Calculated properties

When CsNaF2 (P4/nmm) is calculated with DFT-r2SCAN, the electronic contribution to the dielectric constant from r2SCAN is 2.14.